Computed values

According to TASK, Ba3Pb5O8 (#107) has an electron effective mass m* of 0.84 m_e. According to DFT (r2SCAN), Mg4SnSe2Te3 (#160) (remark: doubtful: the gap is so narrow that the bands may be inverted) has an electron effective mass m* of 0.24 m_e.